Calculated properties

solid Cu2(iPr-guan)2, molecular crystal, space group C2221, 2 formula units per primitive cell by rev-vdW-DF2 -> ⟨Cu–N⟩ 1.873 Å, mean bridged Cu-Cu distance 2.423 Å, shortest intermolecular C···H distance 2.57 Å, shortest intermolecular H···H distance 2.08 Å, shortest intermolecular C···C distance 3.50 Å, shortest intermolecular Cu···C distance 4.03 Å